Computed values

the reaction CCN* → C2* + N* on Ru/Si-terminated CsCl-type RuSi(110)
functional: harmonic transition-state theory on r2SCAN+rVV10//rev-vdW-DF2
remark: the same calculation in rev-vdW-DF2 missed its lab check on barriers; a much lower path may exist
log10 k_f(200 °C) in s⁻¹: -11.4
log10 k_f(300 °C) in s⁻¹: -7.4
log10 k_f(400 °C) in s⁻¹: -4.6
base-10 logarithm of the per-site reverse rate constant in s⁻¹ at 300 °C and unit coverages: -2.1

OH/NH-terminated β-Si3N4(0001) (6.0 OH/nm², 6.0 NH/nm²), etch step (*N)2(*NH)Si(OH) + HCl(g) → (*N)(*NH)SiCl(OH) + *NH (HCl breaking the Si-N back bond (to *N)), 1.50 nm² cell
functional: RPBE//r2SCAN+rVV10
remark: not checked against measurements; the surface is metastable, as it has a lower form
ΔE_ads prior to reaction (< 0 when bound): -0.02 eV
reaction energy ΔE_r (product relative to isolated reactants): 0.77 eV

single Ga interstitial in bond-switching amorphous SiO2 of ordinary density, charge +3, Fermi level at mid-gap, mean over cells' lowest sites
functional: r2SCAN+rVV10 on r2SCAN geometries
remark: not checked against measurements; the glass is a bond-switching model
solution energy relative to bulk Ga: 6.86 eV
solution energy relative to a free Ga atom: 3.82 eV

diamond cubic Si (Fd-3m), B on a lattice site complexed with a Si interstitial (B_Si–Si_i), in its lowest form at each charge
functional: DD-r2SCAN
relaxation volume at charge -1, Fermi level at the top of the valence band: 1.0 Å³
relaxation volume ΔV_rel of the -1 charge state, Fermi energy at the conduction band edge: 3.8 Å³
lower bound over defect orientations of the formation energy change per unit tensile biaxial strain in the (001) plane, charge -1, Fermi level at VBM: -44 meV/%
(dE_f/dε_∥)_max over orientations, (001) biaxial strain, tension positive, q = -1, E_F = E_VBM: 9 meV/%
strain derivative of the defect formation energy for uniaxial stress along [110] (tensile strain positive), charge state -1, E_F at the VBM, minimum over defect orientations: -114 meV/%
max. dE_f/dε over orientations (uniaxial stress ∥ [110], tensile ε > 0, q = -1, E_F = E_VBM): 74 meV/%